[r2SCAN+rVV10] layered hexagonal (held flat) AlN with Ca on 16.7% of the cation sites and Hf on 16.7% of the cation sites, clamped to the wurtzite phase's (0001) plane at +2% biaxial strain, one quasi-random Al32Ca8Hf8N48 cell: effective coordination number of aluminum = 3.7, mean bond distance of Al to its bonded neighbours = 1.902 angstrom, effective coordination number of calcium = 4.7, mean bond distance of Ca to its bonded neighbours = 2.230 angstrom, effective coordination number of hafnium = 4.4, mean bond distance of Hf to its bonded neighbours = 2.067 angstrom
[r2SCAN+rVV10] layered hexagonal (held flat) AlN with Ga on 16.7% of the cation sites and Lu on 16.7% of the cation sites, stress-free, one quasi-random Al32Ga8Lu8N48 cell: effective coordination number of aluminum = 4.4, mean bond distance of Al to its bonded neighbours = 1.959 angstrom, effective coordination number of gallium = 4.3, mean bond distance of Ga to its bonded neighbours = 2.002 angstrom, effective coordination number of lutetium = 4.8, mean bond distance of Lu to its bonded neighbours = 2.172 angstrom
[r2SCAN+rVV10] Al,Cl-codoped polar orthorhombic ZrO₂ (Pca2₁) with Al on 6.25% of cation sites and Cl on 3.12% of anion sites, unstressed, disorder represented by a single Zr₃₀Al₂O₆₂Cl₂ quasirandom cell: effective coordination number of aluminum = 5.3, mean bond distance of Al to its bonded neighbours = 1.925 angstrom, effective coordination number of zirconium = 6.4, mean bond distance of Zr to its bonded neighbours = 2.138 angstrom, effective coordination number of oxygen = 3.2, mean bond distance of O to its bonded neighbours = 2.120 angstrom
[r2SCAN+rVV10] lithium and vanadium co-doped AlN, rocksalt phase, at 8.33% and 8.33% of the cation sites, respectively, unstressed, disorder represented by a single Al₄₀Li₄V₄N₄₈ quasirandom cell: effective coordination number of aluminum = 5.9, mean bond distance of Al to its bonded neighbours = 2.015 angstrom, effective coordination number of vanadium = 4.8, mean bond distance of V to its bonded neighbours = 1.919 angstrom, effective coordination number of lithium = 5.9, mean bond distance of Li to its bonded neighbours = 2.109 angstrom
[r2SCAN+rVV10] Pca2₁ Hf₀.₅Zr₀.₅O₂ with Al on 6.25% and Ta on 6.25% of the cation sites, εxx = εyy = -2% referred to the polar phase's (001) plane, this phase's own lowest-energy orientation, one SQS realization, Hf₁₄Zr₁₄Al₂Ta₂O₆₄: effective coordination number of aluminum = 5.7, mean bond distance of Al to its bonded neighbours = 1.961 angstrom, effective coordination number of hafnium = 6.6, mean bond distance of Hf to its bonded neighbours = 2.123 angstrom, effective coordination number of zirconium = 6.6, mean bond distance of Zr to its bonded neighbours = 2.141 angstrom
[r2SCAN+rVV10] rock salt AlN with Mg on 16.7% of the cation sites and Ge on 16.7% of the cation sites, stress-free, one quasi-random Al32Mg8Ge8N48 cell: effective coordination number of aluminum = 5.9, mean bond distance of Al to its bonded neighbours = 2.035 angstrom, effective coordination number of germanium = 5.9, mean bond distance of Ge to its bonded neighbours = 2.012 angstrom, effective coordination number of magnesium = 5.9, mean bond distance of Mg to its bonded neighbours = 2.117 angstrom